[GGA-PBE] TlCsGe₂Cl₆ (P4/mmm, No. 123) (remark: doubtful: it includes the strain energy of another functional's geometry): formation energy = -1.14 eV/atom
[PBE+SOC] SnAl2 (Immm), -0.8% biaxial strain in the (010) plane: density of states within about 0.2 eV of the Fermi level = 0.446 states/eV per atom, mean Fermi velocity = 14.00 10⁵ m/s